Computed values

| compound | space group | system | method | remark | result |
|---|---|---|---|---|---|
| BeO | P63mc | cleavage on the (0001) plane, wurtzite structure, with a stepped cut in a cell of 5.39 × 5.39 Å at 60° | r2SCAN | not checked against measurements; may depend on the slab's thickness | relaxed W_sep (two-surface total, lowest-energy r2SCAN geometry found) 4.38 J/m2 |
| vanadium trialuminide | I4/mmm, No. 139 | mode I cleavage on (101), D0₂₂ structure, separated between atomic planes 0.85 Å apart, Al outermost on both halves | PBEsol on rescaled r2SCAN geometries | not checked against measurements; may be of another magnetic state | relaxed work of separation W_sep in the 1×1 surface cell (both surfaces combined) 4.48 J/m2; unrelaxed work of separation (both surfaces combined) 4.54 J/m2; maximum traction under rigid separation (estimated at the r2SCAN peak-traction opening) 25.6 GPa |